Computed values

formula, case, theory, remark, minimum energy thermochemically required for the reaction at 0 K [eV]
gas-phase dissociative electron attachment e⁻ + MoO2Cl(NMe2) → MoO2(NMe2)⁻ + Cl, -, B2GP-PLYP-D3(BJ)//ωB97X-D3(BJ), not checked against measurements, 3.07
"ionizing electron–FeI(CO) collision in the gas phase that yields the FeI cation, a neutral CO fragment and 2 free electrons", -, B2GP-PLYP-D3(BJ)//ωB97X-D3(BJ), not checked against measurements, 9.63
the gas-phase dissociative electron attachment e⁻ + ZnMe(SiMe3) → ZnMe + SiMe3⁻, -, ωB97M-V//ωB97X-D3(BJ), not checked against measurements, 2.04
gas-phase dissociative ionization e⁻ + WOF4(OMe2) → WOF3(OMe2) + F⁺ + 2 e⁻, -, ωB97M-V//ωB97X-D3(BJ), not checked against measurements, 22.48
the gas-phase ion-pair formation e⁻ + SnMeBr3 → SnBr3⁻ + CH3⁺ + e⁻, -, r2SCAN-D4//ωB97X-D3(BJ), not checked against measurements, 8.72
gas-phase electron-impact dissociative ionization InO(OH) + e⁻ → InO⁺ (weakly bound complex) + OH + 2e⁻, -, ωB97M-V//ωB97X-D3(BJ), not checked against measurements, 11.78
dissociative ionization of gas-phase LaOF by electron impact to give LaO⁺ + F + 2e⁻, -, CCSD(T)//ωB97X-D3(BJ), not checked against measurements, 11.28
gas-phase dissociative electron attachment e⁻ + SiH2(SMe) → SiH2⁻ + SMe, -, r2SCAN-D4//ωB97X-D3(BJ), not checked against measurements, 1.63
the gas-phase dissociative electron attachment e⁻ + GaMe2(NSi2H6) → GaMe2 + NSi2H6⁻, -, ωB97M-V//ωB97X-D3(BJ), not checked against measurements, 1.31
gas-phase dissociative electron attachment e⁻ + NiPr → iPr⁻ + N, parent molecule: isopropylnitrene, CCSD(T)//ωB97X-D3(BJ), not checked against measurements, 3.21
gas-phase dissociative electron attachment e⁻ + InMe3(PMe3) → InMe2(PMe3)⁻ + CH3, -, r2SCAN-D4//ωB97X-D3(BJ), not checked against measurements, 1.75
"ionizing electron–W(CO)3(NH3) collision in the gas phase that yields the W(CO)2(NH3) cation, a neutral CO fragment and 2 free electrons", -, B2GP-PLYP-D3(BJ)//ωB97X-D3(BJ), not checked against measurements, 9.75
gas-phase dissociative ionization e⁻ + SbH2Ph → SbH2 + Ph⁺ + 2 e⁻, -, B2GP-PLYP-D3(BJ)//ωB97X-D3(BJ), not checked against measurements, 11.03
electron-attachment-induced fragmentation of vapor-phase TaCl5(C2H4) into TaCl4(C2H4)⁻ and neutral Cl, -, ωB97M-V//ωB97X-D3(BJ), not checked against measurements, 0.20
the gas-phase ion-pair formation e⁻ + YCl3(NH3) → YCl2(NH3)⁺ + Cl⁻ + e⁻, -, PBE0-D3(BJ)//ωB97X-D3(BJ), not checked against measurements, 7.67
gas-phase ion-pair formation e⁻ + NbO(OMe) → NbO⁺ + OCH3⁻ + e⁻, -, r2SCAN-D4//ωB97X-D3(BJ), not checked against measurements, 10.16
dissociative ionization of gas-phase TiHCl2 by electron impact to give TiHCl⁺ + Cl + 2e⁻, -, PBE0-D3(BJ)//ωB97X-D3(BJ), not checked against measurements, 12.41
the gas-phase dissociative ionization e⁻ + InMe2(NMe2) → InMe2 + NMe2⁺ + 2 e⁻, -, r2SCAN-D4//ωB97X-D3(BJ), "not checked against measurements; a ground state's spin is unsure; the ion is taken intact, though it has a lower isomer", 11.04
the gas-phase dissociative ionization e⁻ + GeH3Cl → GeH2Cl + H⁺ + 2 e⁻, -, B2GP-PLYP-D3(BJ)//ωB97X-D3(BJ), not checked against measurements, 17.03
the gas-phase dissociative ionization e⁻ + HfClBr2 → HfBr2 + Cl⁺ + 2 e⁻, -, r2SCAN-D4//ωB97X-D3(BJ), not checked against measurements, 18.43
"dissociative (e,2e) ionization of gas-phase GeH(NH2)3 to NH2⁺ and neutral GeH(NH2)2", -, ωB97M-V//ωB97X-D3(BJ), not checked against measurements, 14.81
electron-attachment-induced fragmentation of vapor-phase HfFCl into HfCl⁻ and neutral F, -, CCSD(T)//ωB97X-D3(BJ), not checked against measurements; spin-contaminated, 6.42
electron-impact ion-pair formation from gas-phase Ge(SH) giving Ge⁺ + SH⁻, -, PBE0-D3(BJ)//ωB97X-D3(BJ), not checked against measurements, 9.02
gas-phase EI fragmentation pathway CBrI3 + e⁻ → CBrI2 + I⁺ + 2e⁻, -, B2GP-PLYP-D3(BJ)//ωB97X-D3(BJ), this method's mean absolute error is over its lab check's limit, 11.94